Within r2SCAN+rVV10 shifted to the HSE06 gap, Cs2CuCl7 [I4/mmm] is found to have an absorption coefficient at 589 nm from direct transitions of 38 per μm.
Within r2SCAN+rVV10 shifted to the HSE06 gap, AgPtH<sub>2</sub>Cl<sub>8</sub> [C2/m] is found to have an absorption coefficient at 589 nm from direct transitions of 6.1 per μm.
Within r2SCAN+rVV10 shifted to the HSE06 gap, Pm<sub>2</sub>GeCl<sub>2</sub> [R-3m] (remark: 4f levels left out) is found to have an absorption coefficient at 589 nm from direct transitions of 35 per μm and a limiting efficiency of a 0.5-micrometre-thick solar cell based on the direct absorption spectrum of 8.4 %.
Within r2SCAN+rVV10 shifted to the HSE06 gap, C26H16N8O2 [P-1] is found to have an absorption coefficient at 589 nm from direct transitions of 23 per μm.
KAuTe [Pmma] was studied in r2SCAN+rVV10 shifted to the HSE06 gap, where its absorption coefficient at 589 nm from direct transitions equals 15 per μm.
LiTi<sub>2</sub>Cl<sub>6</sub> [C2/m] was studied in r2SCAN+U+rVV10 shifted to the HSE06 gap, where its absorption coefficient at 589 nm from direct transitions equals 1.4 per μm and its limiting efficiency of a 0.5-micrometre-thick solar cell based on the direct absorption spectrum equals 25.0 %.
KIrIO<sub>6</sub> [P312] was studied in r2SCAN shifted to the HSE06 gap, where its absorption coefficient at 589 nm from direct transitions equals 14 per μm.
Within r2SCAN shifted to the HSE06 gap, Ca<sub>3</sub>OsO<sub>6</sub> [P2<sub>1</sub>/c] is found to have an absorption coefficient at 589 nm from direct transitions of 11 per μm.
Li<sub>2</sub>V<sub>3</sub>O<sub>6</sub> [P1] was studied in r2SCAN+U shifted to the HSE06 gap, where its absorption coefficient at 589 nm from direct transitions equals 6.5 per μm.
UMoO5 [C2/c] was studied in r2SCAN+U shifted to the HSE06 gap, where its absorption coefficient at 589 nm from direct transitions equals 21 per μm.
Rb<sub>2</sub>VSe<sub>5</sub> [C2] was studied in r2SCAN+rVV10 shifted to the HSE06 gap, where its absorption coefficient at 589 nm from direct transitions equals 21 per μm.
Within r2SCAN+U shifted to the HSE06 gap, SrMn<sub>3</sub>(AsO<sub>4</sub>)<sub>3</sub> [Imma] is found to have an absorption coefficient at 589 nm from direct transitions of 7.9 per μm.
Ba<sub>7</sub>Cr(BO<sub>3</sub>)<sub>6</sub> [P-1] was studied in r2SCAN+U shifted to the HSE06 gap, where its absorption coefficient at 589 nm from direct transitions equals 9.1 per μm.
Rb3AuGe4 [Pmmn] was studied in r2SCAN shifted to the HSE06 gap, where its absorption coefficient at 589 nm from direct transitions equals 24 per μm and its limiting efficiency of a 0.5-micrometre-thick solar cell based on the direct absorption spectrum equals 26.5 %.
Within r2SCAN shifted to the HSE06 gap, RbCrOsO<sub>6</sub> [P312] is found to have an absorption coefficient at 589 nm from direct transitions of 46 per μm.
Within r2SCAN+rVV10 shifted to the HSE06 gap, AgI<sub>2</sub> [P-1] is found to have an absorption coefficient at 589 nm from direct transitions of 39 per μm.